First-principles data

Q: What does DFT-r2SCAN give for Zn2GaAl (space group P4/mmm)?
A: The states at the Fermi level is 0.29 per eV per atom.

Q: What does DFT-r2SCAN give for Y3Cu2Ga (space group P-3m1)?
A: The states at the Fermi level is 0.54 per eV per atom.

Task: estimate the r2SCAN+U result for tetragonal RhMnBiO6 (space group P4_2nm).
Answer: states at the Fermi level 0.47 per eV per atom

Task: estimate the DFT-r2SCAN result for Sr2ZrIrO6 (space group Fm-3m).
Answer: states at the Fermi level 0.30 per eV per atom

Q: What does r2SCAN+rVV10 give for monoclinic Nb2TaTe6 (space group C2/m)?
A: The states at the Fermi level is 0.50 per eV per atom.

Task: estimate the r2SCAN+U result for tetragonal RuCrO4 (space group I4_1md).
Answer: states at the Fermi level 0.065 per eV per atom

Q: What does DFT-r2SCAN give for tetragonal Cu3PtY2Ge4 (space group P-4m2)?
A: The states at the Fermi level is 0.31 per eV per atom.

Q: What does DFT-r2SCAN give for orthorhombic WHo3B7 (space group Cmcm)?
A: The states at the Fermi level is 0.12 per eV per atom.